Calculated properties

crystal & symmetry & theory & volume [Å3/atom] \\
\hline
RuFeK2O6 & #166 & GGA-PBEsol & 11.3 \\